Task: estimate the DFT (r2SCAN) result for cubic Rb$_{2}$LiYI$_{6}$ (rubidium lithium yttrium iodide) [No. 225] (at the lattice parameters of Cs$_{2}$LiYI$_{6}$).
Answer: lowest ω$_{opt}$(Γ) (< 0 if imaginary) -26.53 1/cm

Task: estimate the BEEF-vdW result for cubic PtGe$_{2}$ (platinum germanide) [No. 225].
Answer: bulk modulus K 101 GPa

Q: What does PET-OMAD-S (machine-learned potential) give for tetragonal Nb$_{2}$N (niobium nitride) [No. 136]?
A: The atomic volume is 13.4 A^3/atom.

Q: What does hybrid DFT (HSE06) give for FeB-type TiSi [Pnma] (remark: without LO-TO splitting)?
A: The highest phonon wavenumber at q = 0 (without LO–TO splitting) is 473 1/cm.